Formula, Space group, System, Functional, Result
Li(O2)4, "R-3m, rhombohedral", "(11-20) face, a half layer of O termination above LiO4", r²SCAN+rVV10, vacuum work function 4.76 eV
LiSr4Si4N8F, "P4nc, tetragonal", "(110) face, a half layer of N termination above Si", r2SCAN, Δz of surface N (positive away from the slab center) -0.36 Å